At the r²SCAN level, Ar migration by the interstitial mechanism in HfO2 in Pca21 (path: the lowest for long-range travel along one line, charge 0) (remark: not checked against measurements) shows a lowest principal value of the migration dipole tensor, P_saddle − ⟨P_ground⟩ with the ground state averaged over its orientations (positive when it dilates the lattice) of -14.8 eV, a middle principal value of the elastic dipole difference between the transition state and the orientational average of the ground state, positive for expansion of 6.2 eV and a max. principal value of the migration dipole tensor, transition state minus orientational average of the ground state (> 0 for expansion) of 10.3 eV. At the PBEsol at r²SCAN's lattice level, B on Si's site next to interstitial Na in α-quartz SiO2 in P3221 (charge 0, C1 symmetry, local vibrational mode: the highest of 3, mostly of atoms other than the defect's B, in a phonon gap) (remark: its lab check passed, but had no case like this) shows a harmonic frequency ω of 971 cm⁻¹. According to optB88-vdW//rev-vdW-DF2, the reaction Ru(tmm)(CO)3* + O* → Ru(tmm)(CO)2* + CO2* on Ru(10-15) (tmm: trimethylenemethane) (remark: this method puts whole depositions too far uphill) has a ΔEr (each adsorbed species calculated separately) of 0.05 eV. According to HISS, the C interstitial in beta-Si3N4 in P63/m (net spin 0 μB at charge +4 and 1 μB at charge +3) (remark: an unsure charge correction; such values missed their lab check) has a FWHM at 0 K of the luminescence from electron capture by a centre of charge +4 of 0.66 eV.